| compound | space group | theory | result |
|---|---|---|---|
| Ca2Al2SnSi6O18(OH)2·2H2O | P21/c | r2SCAN shifted to the HSE06 gap | refractive index at 589 nm (along b) 1.57; refractive index at 589 nm (at 23° from a) 1.57; refractive index at 589 nm (at 12° from c) 1.59 |
| YPtAl$_{2}$ | Cmcm, orthorhombic | r²SCAN | resistivity times mean free path along worst axis 29.3 ×10⁻¹⁶ Ω m² |
| La$_{2}$Ni$_{2}$Pd | P4/mbm, tetragonal | r²SCAN | resistivity times mean free path along worst axis 19.5 ×10⁻¹⁶ Ω m² |
| CaNiRh$_{2}$B | P4/mmm, tetragonal | r²SCAN | colour CIELAB (L*) 82; colour CIELAB (a*) -1; colour CIELAB (b*) 0.00; colour CIELAB (C*) 1 |
| TaCrGe | Pnma | r²SCAN | electrons per atom (filled shells, Ta 5d) 4.1; band centre from the Fermi level (filled shells, Ta 5d) -2.72 eV; electrons per atom (filled shells, Cr 3d) 5.1; band centre from the Fermi level (filled shells, Cr 3d) -2.32 eV; electrons per atom (filled shells, Ge 4s) 1.3; band centre from the Fermi level (filled shells, Ge 4s) -10.13 eV |
| NbNiRuIr | Pmmm, orthorhombic | r²SCAN | plasma frequency 5.42 eV; rms Fermi velocity 5.28 ×10⁵ m/s; resistivity times mean free path 9.65 ×10⁻¹⁶ Ω m²; lowest plasma frequency 4.71 eV; highest plasma frequency 6.08 eV; resistivity times mean free path along best axis 7.74 ×10⁻¹⁶ Ω m² |
| TaMoB$_{3}$ | Cmcm, orthorhombic | r²SCAN | volume 10 Å³ per atom |
| K$_{4}$TlMn$_{3}$Br$_{12}$ | Im$\bar{3}$m, cubic | r2SCAN+U+rVV10 | mean Bader basin volume (K) 25.6 Å³; mean Bader basin volume (Tl) 22.4 Å³; mean Bader basin volume (Mn) 11.8 Å³; mean Bader basin volume (Br) 39.3 Å³ |
| La$_{4}$MnOSe$_{6}$ | P6$_{3}$mc, hexagonal | r²SCAN | net magnetic moment 0.0 μB per atom |
| C$_{12}$H$_{11}$N$_{3}$O$_{3}$ | P$\bar{1}$, triclinic | r2SCAN+rVV10 | calculated least direct gap 2.20 eV |
| Ni$_{14}$SiP | P4/mmm, tetragonal | r²SCAN | volume 10 Å³ per atom |
| Mn$_{6}$Co$_{5}$Ir | Immm, orthorhombic | r²SCAN | resistivity times mean free path along worst axis 12.3 ×10⁻¹⁶ Ω m²; spin polarisation of current 68 % |